First-principles data

PBEsol gives zinc blende SiGe a mean atomic volume of 21.3 Å3/atom.
PBEsol gives Si₃CGe₂(112̄0) surface [P3m1] (3.6 Å film) a calculated direct gap Eg,dir of 0.707 eV.
PBE+D3(BJ) predicts that a neutral Ga vacancy (next to 1 Ga and 3 Se) in InGa3Se3S [P3m1] (32-atom cell, from the pure elements) has a formation energy of 2.32 eV.
r2SCAN gives Pt [Fm-3m] an electronic DOS in a window of about ±0.4 eV centered on the Fermi energy of 1.501 states/eV per atom.
PBEsol gives HfTi2VO8 [P2] a mean interatomic distance between titanium and its 6 nearest neighbouring atoms of 1.959 Å and a mean interatomic distance between hafnium and its 6 nearest neighbouring atoms of 2.046 Å.
PBE predicts that Zn replacing In (ZnIn) (next to 1 Ga and 3 Se) in In₂Ga₂SSe₃ [P3m1] (1 in 8) (remark: doubtful) has a total spin moment per cell of 0.000 μB and a maximum local spin moment of 0.000 μB.
PBE gives YSc₂AlN₄ [P2/m] a B0 of 187 GPa.
PBE gives Ag replacing Zn (AgZn) (12-fold site) in Ta₄Zn₅ [I4/mmm] (6.67% Ag) an electronic DOS in a window of about ±0.4 eV centered on the Fermi energy of 0.510 states/eV per atom.